Sb1 Si1 Te3 (R-3) | r2SCAN+rVV10, quasi-harmonic to first order | coefficient of linear thermal expansion parallel to c at 300 K from DFT with the r2SCAN functional 15.6 ppm/°C